First-principles data

At the r2SCAN molecular dynamics level, one impact of a neutral 50 eV Ar atom on silanol-bearing α-cristobalite SiO$_{2}$(101) (4.9 single SiOH/nm²) (incident along the normal, aimed at a point 0.1 Å from the highest Si atom, on a line that passes 0.87 Å from O at the top and 1.68 Å from H 0.1 Å above the top, slab at 0 K, depths below the host's highest atom, negative above it) (remark: one trajectory, not a mean) shows a projectile kinetic energy E$_{k}$ at time 0.8 fs of 50.00 eV, a projectile kinetic energy E$_{k}$ at time 5 fs of 49.83 eV, a projectile kinetic energy E$_{k}$ at time 9.2 fs of 48.29 eV, a projectile kinetic energy E$_{k}$ at time 13.4 fs of 40.63 eV, a projectile kinetic energy E$_{k}$ at time 19 fs of 27.40 eV and a projectile kinetic energy E$_{k}$ at time 25.6 fs of 15.98 eV.

According to r2SCAN molecular dynamics, one impact of a neutral 50 eV Ar atom on adsorbate-free Mo(110) (angle to normal: 55°, impact parameters: 1.26 Å and 1.00 Å (two top-layer Mo atoms), slab temperature: 0 K, depth origin: topmost host atom, positive downward) (remark: one trajectory, not a mean) has a projectile kinetic energy E$_{k}$ at time 26 fs of 47.79 eV, a projectile kinetic energy E$_{k}$ at time 30.4 fs of 42.96 eV, a projectile kinetic energy E$_{k}$ at time 40.1 fs of 34.95 eV, a projectile kinetic energy E$_{k}$ at time 45.5 fs of 22.02 eV, a projectile kinetic energy E$_{k}$ at time 51.7 fs of 27.10 eV and a projectile kinetic energy E$_{k}$ at time 68.1 fs of 30.13 eV.

According to r2SCAN molecular dynamics, one impact of a neutral 50 eV Ar atom on initially bare TiN(100), after adding 8.4 Cl per nm² (normal-incidence trajectory aimed 0.1 Å off the highest atom (Cl), 0.10 Å from Cl at height 2.2 Å above the top and 0.10 Å from top-level Ti, slab at 0 K, depths from the highest host atom, positive downward) (remark: one trajectory, not a mean) has a projectile kinetic energy E$_{k}$ at time 45.4 fs of 1.43 eV, a projectile kinetic energy E$_{k}$ at time 70 fs of 1.37 eV, a projectile kinetic energy E$_{k}$ at time 94.6 fs of 1.44 eV, a projectile kinetic energy E$_{k}$ at time 119.5 fs of 1.52 eV, a projectile kinetic energy E$_{k}$ at time 164 fs of 1.56 eV and a projectile kinetic energy E$_{k}$ at time 186.5 fs of 1.56 eV.

According to r2SCAN molecular dynamics, one impact of a neutral 25 eV Ar atom on Si(100)-(2×1), with one Cl on each dimer atom, after 6.8 exchanges per nm² of Cl for F (incident along the normal, aimed at a point 0.1 Å from the highest Si atom, on a line that passes 0.59 Å from F 1.5 Å above the top and 0.10 Å from Si at the top, slab at 0 K, depths below the host's highest atom, negative above it) (remark: one trajectory, not a mean) has a projectile kinetic energy E$_{k}$ at time 63.8 fs of 0.73 eV, a projectile kinetic energy E$_{k}$ at time 104.9 fs of 0.38 eV, a projectile kinetic energy E$_{k}$ at time 146.2 fs of 0.54 eV, a projectile kinetic energy E$_{k}$ at time 215.2 fs of 0.80 eV and a projectile kinetic energy E$_{k}$ at time 248.2 fs of 0.79 eV.